YTh3 [Pm-3m, #221], neutral Th-on-Y antisite, thorium-rich, 32 atoms/cell by DFT-r2SCAN → energy of formation 0.00 eV
CuAu-ordered Ga2AsSb [P-4m2, #115], neutral As-site vacancy, (001) biaxial strain ε = +2.4%, 32-atom cell, relative to the pure elements by DFT-PBEsol → energy of formation 3.03 eV
Ga4Al2N5P [P3m1, #156], neutral N-site vacancy (site 3 of 5), relative to the pure elements, supercell of 36 atoms by r2SCAN+SOC (remark: doubtful: it includes the strain energy of another functional's geometry) → energy of formation 3.53 eV
Sm-type metallic lithium, neutral Li vacancy (site 1 of 2), relative to the pure elements, supercell of 48 atoms by MEAM (force field) → energy of formation 0.49 eV
Hf2ZrSnO8 [Pmmm, #47], neutral Hf-site vacancy (site 2 of 2), relative to the pure elements, supercell of 24 atoms by PW91 (remark: doubtful: it includes the strain energy of another functional's geometry) → energy of formation 17.55 eV
cubic perovskite strontium titanium oxide, neutral O-site vacancy, relative to the pure elements, supercell of 35 atoms by MACE-MPA-0 (machine-learned potential) → energy of formation 4.71 eV
InAlPSb [Pmm2, #25], neutral P-on-Al antisite, relative to the pure elements, supercell of 32 atoms by PBE+D3(BJ) (remark: doubtful) → energy of formation 1.87 eV
Mg3ZnF8 [Pmmm, #47], neutral Mg-site vacancy (site 3 of 3), relative to the pure elements, supercell of 36 atoms by DFT-PBE → energy of formation 11.94 eV
Cu (copper), neutral Cu vacancy, relative to the pure elements, supercell of 27 atoms by PET-OMAD-S (machine-learned potential) → energy of formation 1.20 eV; vs observed: Cu (Fm-3m): vacancy formation energy = 1.31 eV (monovacancy formation enthalpy, two-state trapping model fit, positron annihilation Doppler broadening)
Ta3NbS8 [C2/m, #12], neutral Nb-on-Ta antisite (site 1 of 2), relative to the pure elements, supercell of 24 atoms by optB88-vdW (remark: doubtful: it includes the strain energy of another functional's geometry) → energy of formation -0.04 eV
HfSn3O8 [P2/m, #10], neutral O-site vacancy (site 4 of 4), relative to the pure elements, supercell of 24 atoms by MACE-MPA-0 (machine-learned potential) → energy of formation 4.43 eV
InP (indium(III) phosphide), neutral P-site vacancy, phosphorus-rich, 32 atoms/cell by DFT-r2SCAN → energy of formation 3.19 eV